Simulation summary

At the PBEsol on r²SCAN geometries level, Y interstitial in amorphous SiOCN with an H content of 11% (lowest-energy site per supercell, averaged over supercells) (remark: not checked against measurements; the glass is a bond-switching model) shows a transition level above valence band (+3/+1) of 0.76 eV.

According to r²SCAN+rVV10 on rescaled rev-vdW-DF2 geometries, Pd substituting for one Ni atom in the outermost layer of the ferromagnetic Ni(111) surface (remark: the same calculation in rev-vdW-DF2 missed its lab check on pure metals) has a substitution energy (Pd taken from solid Pd, Ni returned to ferromagnetic solid Ni) of -0.26 eV and a segregation energy (from the like site 4.0 Å deep, negative if this site is favored) of -0.53 eV.

According to RPBE on r²SCAN geometries, Fe incorporated on the N sublattice (Fe(N)) in Nb₄N₃ [I4/mmm, no. 139] (lowest-energy inequivalent site, rich limits bounded by the elemental phases or spontaneous vacancy formation, competing compounds not considered) (remark: not checked against measurements) has a solution energy (Nb-rich, Fe from bulk Fe) of 3.00 eV and a solution energy (N-rich, Fe from bulk Fe) of 4.83 eV.

According to harmonic transition-state theory on r²SCAN+rVV10//rev-vdW-DF2, the surface reaction MoCl₅* → MoCl₄* + Cl* on silicon-terminated Mo₃Si(110) precovered with 5.9 CH₃/nm² (surface cell area 1.35 nm²) (remark: the same calculation in rev-vdW-DF2 missed its lab check on clean surfaces' barriers; the layer rearranges into a higher form than its reference, and a lower one may exist; may be too fast, as any rise to the separated fragments isn't counted) has a log10 of the forward rate constant in s⁻¹ (200 °C) of 8.0, a log10 of the forward rate constant in s⁻¹ (300 °C) of 8.9, a log10 of the forward rate constant in s⁻¹ (400 °C) of 9.5 and a log10 of the reaction probability per collision from the gas (300 °C, if the layer doesn't block it) of 0.0.

According to DD-PBE0 on HSE06 geometries, Be on Al's site next to Hf on Al's site in wurtzite AlN [P63mc] (charge -1, spin 1/2, about C1 symmetry, nucleus: Hf with 5 N at 2.00 to 2.74 Å, part of the defect and with the most spin) has a net spin on the atom (in its Voronoi cell) of 0.390 electrons.

At the DFT-HSE06 level, a defect pair of Ta incorporated on the Hf sublattice and La incorporated on the Hf sublattice (Ta(Hf)–La(Hf)) in HfO₂ [Pca2₁, no. 29] (charge -1, spin 1/2, about C1 symmetry, nucleus: O with 1 Ta at 2.13 Å and 3 Hf at 2.14 to 2.23 Å, 2.13 Å from the atom with the most spin) (remark: the electron may be partly the host's own) shows an isotropic ¹⁷O hyperfine coupling a of -1.20 MHz, an axial ¹⁷O hyperfine coupling b (A∥ = a + 2b) of -3.81 MHz, a quadrupole coupling eQVzz/h of ¹⁷O of -1.41 MHz, a field-gradient asymmetry η of 0.57, a net spin on the atom (in its Voronoi cell) of 0.035 electrons and a net p spin on the atom (in its PAW sphere) of 0.009 electrons.

According to optB88-vdW//rev-vdW-DF2, HCHO adsorbed on Ru(0001) precovered with 1.3 cod per nm² (1.59 nm² cell, cod: 1,5-cyclooctadiene) (remark: the same calculation in rev-vdW-DF2 missed its lab check on clean surfaces; the clean surface's cell may differ in width) has a change in adsorption energy from the clean surface (positive if weaker) of -0.07 eV.

At the LAK on r²SCAN geometries level, a Ga atom (bonded to 4 O; 3.95 Å from the defect) at an O vacancy (charge 0; the missing O was bonded to 1 Ga and 3 Zn; nearest metals Ga at 1.4 Å, Zn at 1.7 Å, Zn at 2.0 Å, Zn at 2.3 Å and Zn at 3.4 Å) in amorphous Ga-Zn-O with Ga:Zn = 1:5 (remark: such values missed their lab check; a learned potential made the glass) shows a quadrupole coupling C_Q of ⁷¹Ga of 14.9 MHz.

According to DFT (LDA), layered hexagonal Al₀.₇₅Sc₀.₂₅N held planar, containing substitutional oxygen on 6.25% of anion sites compensated by vacancies on 2.08% of cation sites (in-plane cell vectors of the wurtzite phase's (0001) plane scaled by -1% biaxial strain, one special quasi-random Al₃₅Sc₁₂N₄₅O₃ cell) (remark: not checked against measurements) has a lattice constant a of 3.171 Å and a lattice constant c of 4.441 Å.

According to DFT-r2SCAN, a defect pair of Si incorporated on the In sublattice and Cd incorporated on the In sublattice (Si(In)–Cd(In)) in cubic InP [F4̄3m, no. 216] (charge 0, Cs symmetry, local vibrational mode: the 6th highest of 8 found about its light atoms, in a phonon gap) (remark: its lab check passed, but had no case like this; further local modes may be missing) has a harmonic wavenumber of 210 cm-1 and a harmonic wavenumber (³⁰Si in place of ²⁸Si at the defect's Si) of 208 cm-1.

According to PBEsol on r²SCAN geometries, Sb impurity in CuAl₂ [I4/mcm, no. 140] (chemical potentials bounded by the elemental phases or spontaneous vacancy formation, competing compounds not considered) (remark: the same calculation in r2SCAN missed its lab check; this route is in doubt) has an equilibrium activation energy of diffusion by Al vacancies, from its most stable site (Cu-rich) of 1.71 eV and an equilibrium activation energy of diffusion by Al vacancies, from its most stable site (Al-rich) of 1.98 eV.

According to DFT-r2SCAN, N on O's site in monoclinic ZrO2 [P21/c] (on the O site with 3 Zr neighbours at a mean 2.09 Å, net spin 1 μB at charge +4 and 0 μB at charge +3, in a metastable form at charge +4) (remark: it has rearranged away from the named sites; one charge is never the lowest (negative U); the spin is unsure; from an extrapolated curve; such barriers missed their lab check, and real ones can be far lower) has a Marcus capture barrier (electron capture at charge +4) of 1.07 eV.

According to r²SCAN+rVV10, the band of the wag of SiH2 bonded to C and Ge (mixed with the rock of CH3 bonded to Si; Si-C stretch of CH3 bonded to Si; one mode per cell) at the reacting site after the step SiH3CH3(g) → SiH2CH3* + H* (at the two atoms of one dimer (bare Si and bare Ge)) on Si(001)-2×1 surface without adsorbates (cell area 2.4 nm²) (remark: the product may have lower forms) has a harmonic wavenumber of 669 cm-1 and a harmonic wavenumber with D in place of H of 492 cm-1.

At the DD-PBE0 on HSE06 geometries level, interstitial W in alpha-Al2O3 [R-3c] (charge +2, spin 1, about S6 symmetry) shows a net spin on all the Al atoms of 0.05 electrons, a net spin on all the O atoms of 0.49 electrons and a net spin on all the W atoms of 1.46 electrons.

At the HSE06-D3(BJ)//r²SCAN+rVV10 level, the reaction Y* + 3 F* + 3 SiH4(g) → Y vacancy + YH3(g) + 3 SiH3F(g) at a top Y atom (originally bonded to 3 O and 3 F) on fluorinated bixbyite Y2O3(111), with 3.1 F per nm² (1.94 nm² cell) (remark: r2SCAN+rVV10 missed its lab check on which materials etch) shows an overall reaction energy per atom removed of 12.50 eV.

At the HSE06+rVV10 on r²SCAN+rVV10 geometries level, one Zr adatom on free-standing 1L 1H-MoS₂ with one substitutional Re (Re_Mo) (remark: the same calculation in r2SCAN+rVV10 missed its lab check; a lower state that displaces an atom of the sheet isn't counted) shows a binding energy (at its deepest site, against the free atom, positive if bound) of 3.90 eV and an energy relative to an adatom on the pristine sheet (at its deepest site) of -0.77 eV.

At the DFT-r2SCAN level, an O atom (bonded to 3 In; 3.10 Å from the defect) at an O vacancy holding one H (charge -1; as H on metal; the missing O was bonded to 3 In and 1 Ga; nearest metals Ga at 1.8 Å, In at 2.2 Å, In at 2.4 Å, In at 2.7 Å and Ga at 2.8 Å) in amorphous In-Ga-O with In:Ga = 1:2 (remark: such values missed their lab check; a learned potential made the glass; metals trap two of the electrons, and in HSE06 such forms are almost never as stable as charge +1; includes a lasting rearrangement of the glass) shows a quadrupole coupling C_Q of ¹⁷O of 5.50 MHz and a field-gradient asymmetry η of 0.25.

According to DFT-r2SCAN, a defect pair of interstitial H and C incorporated on the As sublattice (Hᵢ–C(As)) in zinc-blende AlAs (charge -2, C2v symmetry, atom: the defect's C, with 4 Al as neighbours) has a single-atom (Einstein) wavenumber (stiffest axis, with all other atoms held) of 656 cm-1, a single-atom (Einstein) wavenumber (middle axis, with all other atoms held) of 621 cm-1 and a single-atom (Einstein) wavenumber (softest axis, with all other atoms held) of 495 cm-1.

At the LAK on r²SCAN geometries level, a Zn atom (bonded to 4 O; 1.92 Å from the defect) at an O vacancy (charge +2; the missing O was bonded to 1 In and 3 Zn; nearest metals Zn at 1.9 Å, Zn at 2.3 Å, In at 2.3 Å, Zn at 2.6 Å and Zn at 2.9 Å) in amorphous In-Zn oxide (In:Zn = 1:2) (remark: such values missed their lab check; a learned potential made the glass) shows a quadrupole coupling C_Q of ⁶⁷Zn of 27.4 MHz.

According to RPBE, the C40 NbSi₂(0001) / 7 atomic planes of N-terminated rock-salt TiN(111) / C40 NbSi₂(0001) junction (stack listed bottom to top, 3:7:3 surface unit cells, maximum strain 3.3%, twist between close-packed rows of successive crystals 17° then 17°) (remark: the same calculation in r2SCAN missed its lab check; an idealized interface) has a work of adhesion (between the lower NbSi2 and the TiN) of 2.06 J/m².

According to DD-PBE0 on HSE06 geometries, a defect pair of N incorporated on the O sublattice and Ga incorporated on the Zn sublattice (N(O)–Ga(Zn)) in wurtzite ZnO [P6₃mc, no. 186] (charge +1, spin 1/2, about Cs symmetry, nucleus: Zn with 3 O at 1.96 to 1.99 Å and 1 N at 2.00 Å, 2.0 Å from the atom with the most spin, mean of 2 alike) (remark: the isotropic part lacks core polarization) has an isotropic ⁶⁷Zn hyperfine coupling a of -15.7 MHz and an axial ⁶⁷Zn hyperfine coupling b (A∥ = a + 2b) of 2.86 MHz.

At the r²SCAN+rVV10 level, the reaction Si-O + HF → Si-F + H-O of one molecule with one Si-O bond in Y₂Si₂O₇ with an amorphous structure (one reaction site chosen for a low transition state: 1.57 Å bond, attacked Si 4-fold coordinated by O, leaving O linked to 1 Si and 2 Y, making angles of 125° and 140° with the bond) (remark: barely checked against measurements; a learned potential made the glass; other bonds change too; probably about 0.2 eV too low, to judge by coupled cluster on molecules; the search is unsure in glasses with a metal; the highest of 2 saddles; includes the molecule's move from another atom, where it may react more easily; the attacked bond doesn't fully break) shows an activation barrier (from the molecule's lowest state beside the bond) of 0.23 eV.

At the r²SCAN+rVV10 level, the reaction PH2C(CH3)3(g) → PHC(CH3)3* + H* (dissociative adsorption) at the two atoms of one dimer (bare As and bare As) on clean InAs(001)(2×4)-β2 (upper dimer, 2.96 nm² supercell) shows a zero-point correction to the transition-state energy (relative to the separated reactants) of -0.10 eV and a zero-point correction to the reaction energy (from the separated reactants to the product) of -0.01 eV.

At the DFT-r2SCAN level, vanadium incorporated on the Al sublattice in NiAl [Pm3̄m, no. 221] shows a Bader charge of V of 1.08 e, a magnetic moment of V of 0 μB, a relaxation volume of 1.0 Å³, a shortest V-Ni distance of 2.45 Å and a shortest V-Al distance of 2.87 Å.